Simulation summary

formula, symmetry, case, method, remark, result, observed
rhombohedral Nb2Cr3Fe, R-3m, -, r²SCAN, -, theoretical VBM–CBM gap 0.00 eV, -
rhombohedral CrWO3, R-3c, -, GGA-PBEsol, -, atomic volume 11.0 Å³ per atom, -
cubic TaAs, Fm-3m, -, PET-OMAD-S (machine-learned potential), -, bulk modulus K 165 GPa, -
hexagonal Hf4InGaN2, P-6m2, -, PET-OMat-S (machine-learned potential), without LO-TO splitting, highest phonon wavenumber at q = 0 (without LO–TO splitting) 524 cm-1, -
rhombohedral SrSnHf2O6, R3, -, r²SCAN, doubtful, electron effective mass 1.23 mₑ, -
orthorhombic InAl3P4, Amm2, lattice fixed to that of GaAl3P4, MVS, -, electron effective mass 0.32 mₑ, -
orthorhombic Ag2AuCu5, Amm2, at 5 GPa, GGA-PBEsol, -, theoretical VBM–CBM gap 0.00 eV, -
rhombohedral SrGa2As2, R-3m, -, HSE, doubtful: it includes the strain energy of another functional's geometry, formation enthalpy -0.75 eV/atom, -
full-Heusler MnFe2Si, -, +1% (001) biaxial strain, LDA, -, total magnetic moment per atom 0.75 μB per atom, "unstrained MnFe2Si (L2_1, Fm-3m): saturation moment per atom = 0.44 μB"
MoWCo4Ni2, Cmmm, "+2.4% biaxial strain in the (010) plane, other dimensions held", HSE12+SOC, -, "near-Fermi-level density of states (DOS, window half-width ≈ 0.2 eV) 0.335 states/eV per atom", -
monoclinic Pt7Ag4, C2/m, -, r²SCAN, -, atomic volume 15.9 Å³ per atom, -
monoclinic Nb4CoPt3Si4, Pm, -, MS-PBEl, -, "near-Fermi-level density of states (DOS, window half-width ≈ 0.4 eV) 0.532 states/eV per atom", -
RuPd8, I4/mmm, -, LDA, -, "near-Fermi-level density of states (DOS, window half-width ≈ 0.2 eV) 1.811 states/eV per atom; electron spin polarization in an energy window around E_F 0.65 %; largest local magnetic moment (spin contribution) 0.822 μB", -
orthorhombic B3N, Cmmm, -, r2SCAN+rVV10, -, "near-Fermi-level density of states (DOS, window half-width ≈ 0.2 eV) 0.123 states/eV per atom", -
tetragonal Ti2Cr, I4/mmm, +3% (001) biaxial strain, r²SCAN, -, atomic volume 15.5 Å³ per atom, -
trigonal ZrSn3S7Te, P3m1, -, rev-vdW-DF2, -, formation enthalpy -0.73 eV/atom, -